First-principles data

* LaGe$_{3}$N$_{5}$ (space group P2$_{1}$2$_{1}$2$_{1}$, #19): r2SCAN with spin–orbit coupling spin-orbit-induced spin splitting in the valence band 0.00 meV, conduction-band spin splitting 0.00 meV
* C10H8Cl2Cu2N2 (space group P-1): r2SCAN with spin–orbit coupling spin-orbit-induced spin splitting in the valence band 0.00 meV, valence-band spin-splitting coefficient α 0.00 eV Å, conduction-band spin splitting 0.00 meV, conduction band spin splitting parameter α$_{c}$ 0.00 eV Å
* C$_{6}$H$_{16}$Cl$_{2}$N$_{2}$O$_{3}$ (space group P2$_{1}$, #4): r2SCAN with spin–orbit coupling spin-orbit-induced spin splitting in the valence band 0.00 meV, conduction-band spin splitting 0.00 meV
* C$_{4}$H$_{8}$BNaO$_{4}$ (space group C2/c, #15): r2SCAN with spin–orbit coupling spin-orbit-induced spin splitting in the valence band 0.00 meV, valence-band spin-splitting coefficient α 0.00 eV Å, conduction-band spin splitting 0.00 meV, conduction band spin splitting parameter α$_{c}$ 0.00 eV Å